| formula | symmetry | system | theory | remark | result |
|---|---|---|---|---|---|
| ZnZrH6 | R-3m | - | GGA-PBEsol | - | crystal density 5.100 g/cm^3; avg. NN distance r_NN 1.873 Å; lattice constant a 3.337 Å; cell parameter along the c axis 16.48 Å; average distance from the Zn site to its 8 nearest neighbors 1.955 Å |
| WMoS4 | - | sheet, +1% biaxial strain in its plane | Stillinger-Weber (force field) | without LO-TO splitting | highest Γ-point phonon frequency 498 cm⁻¹ |
| Pb5Sn5S6Te4 | Cm | +2.4% biaxial strain in the (100) plane, other dimensions held | GGA-PBE | - | calculated electronic band gap 0.28 eV |
| Ga₃As₂Sb | Pm, No. 6 | constrained to the Al₃As₂Sb lattice | GGA-PBE | - | bulk modulus K 56 GPa |